Q: What does PET-OMAD-S (machine-learned potential) give for Ge2TeSe (Pm)?
A: The θ_D^el is 229.3 K.

Task: estimate the DFT (PBEsol) result for InAlSb2 (Pmn2_1, No. 31).
Answer: E_f -0.07 eV per atom

Q: What does TPSS give for Sr2CaMgC4O12 (Pm)?
A: The CBM effective mass is 2.17 mₑ.

Q: What does DFT (PBE) give for Au substituting for Cd in wurtzite CdS (P63mc) (under -0.8% of biaxial strain in the (0001) plane, 1 in 18) (remark: doubtful)?
A: The M_tot per cell is 0.926 μB.